At the HSE06 level, Hf_Si in beta-Si3N4 (charge -1, spin 1/2, about Cs symmetry, nucleus: N with 2 Si at 1.65 to 1.68 Å and 1 Hf at 2.00 Å, 2.0 Å from the atom with the most spin, mean of 2 alike) shows an isotropic ¹⁴N hfcc of 6.00 MHz, an axial part b of the ¹⁴N hyperfine interaction (A∥ = a_iso + 2b) of 1.23 MHz, a ¹⁴N nuclear quadrupole coupling constant of 1.36 MHz, an EFG asymmetry parameter η of 0.68, a spin density integrated over the atom's Voronoi cell of 0.045 electrons and a s-orbital spin population in the atom's PAW sphere of 0.002 electrons. At the r2SCAN on HSE06 geometries level, N_i–N_i in alpha-GaN (charge +1, spin 1/2, about C1 symmetry, nucleus: N with 2 N at 1.34 to 1.40 Å and 1 Ga at 1.87 Å, part of the defect and with the most spin, mean of 2 alike) (remark: in a test radical the isotropic part was over 25% off the all-electron value) shows an isotropic ¹⁴N hfcc of 31.1 MHz and an axial part b of the ¹⁴N hyperfine interaction (A∥ = a_iso + 2b) of 22.6 MHz. At the DD-PBE0 on HSE06 geometries level, Sb_Si in Si2N2O (space group No. 36) (charge 0, spin 1/2, about C1 symmetry, nucleus: N with 2 Si at 1.69 Å and 1 Sb at 2.02 Å, 2.02 Å from the atom with the most spin) shows an isotropic ¹⁴N hfcc of 54.1 MHz, an axial part b of the ¹⁴N hyperfine interaction (A∥ = a_iso + 2b) of 11.8 MHz, a ¹⁴N nuclear quadrupole coupling constant of -2.35 MHz and a spin density integrated over the atom's Voronoi cell of 0.222 electrons. At the DD-PBE0 on HSE06 geometries level, v_N in h-BN (at the measured lattice, charge 0, spin 1/2, about Cs symmetry, nucleus: N with 3 B at 1.44 to 1.48 Å, 2.81 Å from the atom with the most spin, mean of 2 alike) shows an isotropic ¹⁴N hfcc of -1.96 MHz, an axial part b of the ¹⁴N hyperfine interaction (A∥ = a_iso + 2b) of 0.27 MHz, a ¹⁴N nuclear quadrupole coupling constant of 0.89 MHz and a spin density integrated over the atom's Voronoi cell of 0.004 electrons. According to HSE06, interstitial N in alpha-quartz SiO2 (space group P3221) (charge 0, spin 1/2, about C1 symmetry, nucleus: N with 1 O at 1.31 Å and 2 Si at 1.74 Å, part of the defect, 1.31 Å from the atom with the most spin) has an isotropic ¹⁴N hfcc of 10.4 MHz, an axial part b of the ¹⁴N hyperfine interaction (A∥ = a_iso + 2b) of 19.5 MHz, a ¹⁴N nuclear quadrupole coupling constant of 3.85 MHz, an EFG asymmetry parameter η of 0.03, a spin density integrated over the atom's Voronoi cell of 0.360 electrons and a s-orbital spin population in the atom's PAW sphere of 0.008 electrons. According to r2SCAN on HSE06 geometries, C_Al in wurtzite AlN (space group No. 186) (charge 0, spin 1/2, about Cs symmetry, nucleus: N with 1 C at 1.49 Å and 3 Al at 1.94 to 2.00 Å, 1.49 Å from the atom with the most spin, mean of 2 alike) (remark: in a test radical the isotropic part was over 25% off the all-electron value) has an isotropic ¹⁴N hfcc of 0.70 MHz and an axial part b of the ¹⁴N hyperfine interaction (A∥ = a_iso + 2b) of 2.70 MHz. According to r2SCAN on HSE06 geometries, N_O in InGaZnO4 (space group No. 10) (Ga and Zn ordered in rows, charge +1, spin 1, on the O site with 2 Ga and 2 Zn at a mean 1.99 Å, about Cs symmetry, nucleus: N with 1 Ga at 1.95 Å and 2 Zn at 2.04 to 2.05 Å, part of the defect and with the most spin) (remark: this charge is never the stable one; in a test radical the isotropic part was over 25% off the all-electron value) has an isotropic ¹⁴N hfcc of 40.4 MHz and an axial part b of the ¹⁴N hyperfine interaction (A∥ = a_iso + 2b) of -16.9 MHz.